[Ce(C₅H₇O₂)(H₂O)₇]²⁺ in aqueous solution, tricapped trigonal prismatic, doublet, ligand bound by 2 carbonyl O; ligand, in any protonation state: acetylacetonate by ωB97M-V/SMD//B3LYP-D4 with no outer waters → lowest Wiberg bond order from Ce to the ligand's carbonyl O 0.42, highest Wiberg bond order from Ce to the ligand's carbonyl O 0.46, lowest Wiberg bond order from Ce to water 0.26, highest Wiberg bond order from Ce to water 0.28